Na2WTe4O12 (C2/c): calculated and measured properties

Density: expt.: 5.66 g/cm³ (X-ray density, X-ray diffraction) | calculated: r²SCAN+rVV10 5.85 g/cm³; r2SCAN meta-GGA 5.67 g/cm³